Computed values

Task: estimate the B2GP-PLYP-D3(BJ)//ωB97X-D3(BJ) result for dissociative ionization of gaseous MnH(CO) by electron impact to give MnH + CO⁺ + 2 e⁻ (remark: not checked against measurements; spin-contaminated; a ground state's spin is unsure).
Answer: thermodynamic threshold energy at 0 K 14.47 eV